First-principles data

According to r²SCAN+U, orthorhombic Mo<sub>2</sub>ZnO<sub>4</sub> [Pbcm, No. 57] has a decomposition energy ΔE<sub>d</sub> (compound minus competing phases) of 77 meV atom⁻¹. According to r²SCAN+rVV10, triclinic ThMnBi<sub>25</sub>PbSe<sub>18</sub>S<sub>3</sub> [P1, No. 1] has a decomposition energy ΔE<sub>d</sub> (compound minus competing phases) of 50 meV atom⁻¹ and a DOS at E<sub>F</sub> of 0.14 per eV per atom. At the rev-vdW-DF2 level, trigonal PtGe<sub>2</sub>Te<sub>2</sub>I<sub>2</sub>Cl<sub>2</sub> [P-3m1, No. 164] shows a decomposition energy ΔE<sub>d</sub> (compound minus competing phases) of 40 meV atom⁻¹. At the r2SCAN meta-GGA level, monoclinic IrNi<sub>40</sub>CuTe<sub>32</sub> [Pm, No. 6] shows a decomposition energy ΔE<sub>d</sub> (compound minus competing phases) of 18 meV atom⁻¹ and a DOS at E<sub>F</sub> of 0.60 per eV per atom. At the r²SCAN+rVV10 level, CsCd2F5·2H2O [Immm] shows a decomposition energy ΔE<sub>d</sub> (compound minus competing phases) of 21 meV atom⁻¹. According to r2SCAN meta-GGA, triclinic VTa<sub>3</sub>Sb<sub>12</sub>O<sub>32</sub> [P1, No. 1] has a decomposition energy ΔE<sub>d</sub> (compound minus competing phases) of 37 meV atom⁻¹ and an atomization energy per atom of 4.97 eV atom⁻¹. At the r2SCAN meta-GGA level, triclinic Zn<sub>20</sub>Ge<sub>2</sub>Si<sub>18</sub>AsN<sub>39</sub> [P1, No. 1] shows a decomposition energy ΔE<sub>d</sub> (compound minus competing phases) of 47 meV atom⁻¹. According to r2SCAN meta-GGA, rhombohedral Al<sub>2</sub>PdIr<sub>3</sub>NiZr<sub>2</sub>KSbAs [R3m, No. 160] has a decomposition energy ΔE<sub>d</sub> (compound minus competing phases) of 93 meV atom⁻¹ and a DOS at E<sub>F</sub> of 0.33 per eV per atom.